DFT results

Formula & Symmetry & System & Method & Remark & Result & observed \\
\hline
ordered In$_{0.4}$Ga$_{0.2}$Al$_{0.4}$P & No. 119 & +1.5% shear strain between [110] and [001] & HLE17 & - & theoretical band gap 1.91 eV & - \\
half-Heusler HfRhBi & - & on the lattice of HfRhSb & PBEsol & - & lowest optical phonon at the zone centre (negative if imaginary) 151.4 cm⁻¹; birefringence (extraordinary less ordinary index) 0.000 & - \\
Ti6Ga2O & Fm-3m & - & MACE-MPA-0 (machine-learned potential) & without LO-TO splitting & top optical phonon 439 cm-1 & - \\
Ga$_{2}$S$_{3}$ & No. 44 & -0.5% biaxial strain in the (001) plane & r2SCAN & - & lattice constant a 3.656 Å; lattice constant b 11.07 Å; lattice constant c 5.373 Å; density 3.599 g/cm³; mean distance to the nearest neighbour 2.248 Å; shortest distance from S to its first shell of neighbours 2.201 Å & unstrained Ga2S3 (β): density = 3.63 g/cm³ (300 K) \\
SrAu$_{2}$GaSn & No. 44 & - & r2SCAN & - & elastic Debye temperature 160.5 K & - \\
Cu$_{2}$MgSiSe$_{2}$Te$_{2}$ & No. 5 & - & r2SCAN & - & mean distance from the Mg site to its 4 nearest neighbours 2.703 Å & - \\
LaPt$_{3}$Cu$_{2}$ & No. 191 & - & r2SCAN & doubtful & resistivity from phonons at 300 K (in the basal plane) 31.17 μΩ cm; electron-phonon coupling constant λ 0.390; electrons' mean free path at 300 K 7.249 nm & - \\
w-AlN & - & - & DD-RSH-CAM & - & theoretical band gap 6.52 eV & band gap = 6.2 eV (wurtzite, 300 K, direct) \\
SrMgTe2 & R-3m & - & MGGAC & - & hole mass (harmonic mean over directions) 0.410 m_e & - \\
AgYGaSn & No. 47 & - & LDA & doubtful: it includes the strain energy of another functional's geometry & energy of formation -0.48 eV/atom & - \\
MgTiPtPd & No. 216 & - & BLYP & - & theoretical band gap 0.00 eV & - \\
Sn$_{2}$Si$_{2}$CGe$_{3}$ & No. 38 & -4.5% uniaxial strain along [001] & v2-sregTM & doubtful: the k-mesh, or the interpolation on it, may be too coarse & density of states within about 0.2 eV of the Fermi level 0.151 states/eV per atom & - \\
HfGaGe & No. 74 & - & PBEsol & without LO-TO splitting & top optical phonon 316 cm-1 & - \\
Ba2BeN2 & I4/mmm & - & PBEsol & - & volume 19.8 Å³/atom & - \\
chalcopyrite LiAlTe$_{2}$ & - & - & HSE06 & - & theoretical smallest direct gap 3.139 eV & - \\
CdSc$_{2}$ZrO & No. 123 & - & LDA & - & theoretical band gap 0.00 eV & - \\